DFT results

Task: estimate the MACE-MPA-0 (machine-learned potential) result for hexagonal K1 Sb1 Sr1 (P6₃/mmc).
Answer: C44 19.39 GPa, Poisson's ratio (Voigt–Reuss–Hill average) 0.244, polycrystalline longitudinal sound velocity 3.290 km/s, speed of sound (shear waves, polycrystal) 1.914 km/s and Debye temperature from elastic constants 193.1 K

Q: What does PET-OMat-S (machine-learned potential) give for orthorhombic Co5 Fe3 Pt1 (Imm2)?
A: The volume is 11.8 Å3/atom.

Task: estimate the r2SCAN+rVV10 result for the (10-10) surface plane of trigonal Cd1 Pb2 S1 Te2 (P-3m1) (11.3 Å film).
Answer: surface energy 0.52 J/m^2

Task: estimate the r²SCAN result for a film with its surfaces parallel to the (110) planes of Hf2 In1 Zn1 (about 8 Å thick, with Al for the outermost In).
Answer: E_vac − EF 3.90 eV

Q: What does DFT-LDA give for a sheet of TiBi (P4/nmm) (2 layers)?
A: The DOS within ~0.2 eV of EF is 0.827 states/eV per atom.

Q: What does GGA-PBEsol give for cubic tantalum monoxide (TaO) (Pm-3m)?
A: The DOS within ~0.4 eV of EF is 0.324 states/eV per atom.

Q: What does DFT-LDA give for GeSSe (P21/c) (remark: doubtful: it includes the strain energy of another functional's geometry)?
A: The formation energy is -0.26 eV per atom.

Task: estimate the HSE result for the (110) surface of Ta4WC5 (I4/mmm) (8.8 Å film).
Answer: E_vac − EF 3.64 eV

Task: estimate the r²SCAN result for the Zr_Nb defect in A15 niobium-tin (Pm-3n) (1 in 24) (remark: doubtful: the cells may differ in a second way, such as a distortion that only some of them made, so their differences needn't come from the stated change).
Answer: DOS within ~0.4 eV of EF 1.104 states/eV per atom

Task: estimate the MN12-SX result for the Mo_Sc⁰ defect in rhombohedral Al3 Mo1 Sc2 (R-3m) (24-atom cell).
Answer: DOS within ~0.4 eV of EF 0.499 states/eV per atom

Q: What does r²SCAN give for the Cu_Pt defect in rhombohedral Au1 Mg4 Pd1 Pt2 (R-3m) (1 in 8)?
A: The ΔE_sub is 1.68 eV.

Q: What does r²SCAN give for Cl substituting for F (site 1 of 3) in NiBF5 (C2/c) (1 in 20) (remark: not the ground state)?
A: The ΔE_sub is 2.12 eV.